First-principles data

With HSE06, we obtain for H4LaN12P6 (space group Aem2, #39) a magnitude of the largest La magnetic moment within atomic spheres of 0.19 μB.
Calculations on LiSrVF6 (space group P-31c) with HSE06 yield a magnitude of the largest V magnetic moment within atomic spheres of 1.55 μB.
Calculations on Ba2Ir7O18 (space group P-1, #2) with HSE06 yield a magnitude of the largest Ir magnetic moment within atomic spheres of 0.65 μB and a magnitude of the largest O magnetic moment within atomic spheres of 0.36 μB.
With HSE06, we obtain for FePtO4 (space group I41md) a magnitude of the largest Fe magnetic moment within atomic spheres of 3.98 μB, a magnitude of the largest Pt magnetic moment within atomic spheres of 0.34 μB and a magnitude of the largest O magnetic moment within atomic spheres of 0.24 μB.
With HSE06, we obtain for VOF (space group P21) a magnitude of the largest V magnetic moment within atomic spheres of 1.52 μB.
Calculations on Br3CuK (space group P21/c, #14) with HSE06 yield a magnitude of the largest Cu magnetic moment within atomic spheres of 0.57 μB.
Calculations on MnO6Sm2Ti (space group P21/c, #14) with HSE06 (remark: 4f moments left out) yield a magnitude of the largest Mn magnetic moment within atomic spheres of 4.19 μB.
With HSE06, we obtain for CoLi2O4Sn (space group C2, #5) a magnitude of the largest Co magnetic moment within atomic spheres of 2.60 μB.